DFT results

Ti5C3As2 [R-3m] by DFT-r2SCAN => real part ε1 of the complex permittivity for 633 nm light 1.9, optical dielectric constant (imaginary part, 633 nm) 19
monoclinic La2AgP2O [C2/m] by DFT-r2SCAN => electron DOS mass mde 0.90 mₑ, effective DOS Nc (T = 300 K) 2.1e+19 cm⁻³, gap to the next-higher conduction band 0.77 eV, effective mass of holes 0.55 mₑ, hole density-of-states effective mass 1.1 mₑ, NV (300 K) 2.7e+19 cm⁻³
trigonal PbCoRuO6 [P312] by r2SCAN+U => absolute value of the spin moment μS at the Ru site (SOC included) 1.46 μ_B, total spin magnetic moment with spin-orbit coupling 2.94 μB per formula unit
monoclinic BaFe(PO4)F2 [P21/c] by r2SCAN+U => logarithmic derivative of the magnetic moment with respect to volume 0.03, bulk modulus under hydrostatic loading 83.4 GPa
orthorhombic Li4CrO4 [Cmcm] by r2SCAN+U => formation energy from the elements -2.2 eV atom⁻¹
monoclinic NaBeTiTe3 [P21/m] by r2SCAN+rVV10 => V/N 26 Å³ per atom
orthorhombic C4N4S4Cl2 [Pbca] by r2SCAN+rVV10 shifted to the HSE06 gap => calculated excess of the optical onset over the energy gap 0.01 eV, E_onset (direct absorption, α = 10/μm) 1.98 eV, ideal solar cell efficiency for a 0.5 μm thick absorber with direct absorption only 26.2 %
monoclinic Li2MnRhO6 [C2] by DFT-r2SCAN => spacing between the uppermost valence band and the next one of like spin 0.04 eV
monoclinic Pu2HBr3 [C2/m] by r2SCAN+U => formation energy from the elements -1.5 eV atom⁻¹
orthorhombic ScMg5Ag6 [Immm] by DFT-r2SCAN => unscreened Drude ħω_p 5.31 eV, minimum unscreened plasma energy over polarizations 4.84 eV, lowest plasmon energy 8.70 eV, localized surface plasmon resonance quality factor −ε1/ε2 at 633 nm 1.2, percentage of solar radiation absorbed by an opaque slab 23 %, luminous transmittance of a 10 nm thick film 28 %
orthorhombic silver(I) metaphosphate (AgPO3) [Pnma] by DFT-r2SCAN => average atomic basin volume of silver from Bader analysis 21.4 Å3, average atomic basin volume of phosphorus from Bader analysis 2.9 Å3, average atomic basin volume of oxygen from Bader analysis 15.0 Å3
tetragonal SrCa2BN3 [P4/mmm] by DFT-r2SCAN => B–N nearest-neighbor distance 1.35 angstrom, Ca–N nearest-neighbor distance 2.27 angstrom, Sr–N nearest-neighbor distance 2.60 angstrom
orthorhombic VFeCoRu [Pmmm] by DFT-r2SCAN => reflectivity for light of wavelength 450 nm 59 %, reflectivity for light of wavelength 550 nm 59 %, reflectivity for light of wavelength 633 nm 59 %, reflectivity for light of wavelength 650 nm 59 %
orthorhombic La3Cu6Ga5 [Immm] by DFT-r2SCAN => Cu–Ga nearest-neighbor distance 2.52 angstrom, La–Cu nearest-neighbor distance 2.99 angstrom
hexagonal YPd3Ga2 [P6/mmm] by DFT-r2SCAN => PDOS(EF) of yttrium 4d orbitals per eV per atom of Y 0.84, PDOS(EF) of palladium 4d orbitals per eV per atom of Pd 0.28, PDOS(EF) of gallium 4s orbitals per eV per atom of Ga 0.039, PDOS(EF) of gallium 4p orbitals per eV per atom of Ga 0.44
orthorhombic Ba3Ag [Cmcm] by DFT-r2SCAN => logarithmic derivative of the magnetic moment with respect to volume -0.13, bulk modulus under hydrostatic loading 10.4 GPa